{"compound": "Ru₃In₄NaO₁₄", "space_group": "No. 5", "method": "r²SCAN", "volume [Å³/atom]": 11.9}
{"compound": "Sn₂NiTe₃", "space_group": "No. 8", "method": "r2SCAN+rVV10", "volume [Å³/atom]": 28.2}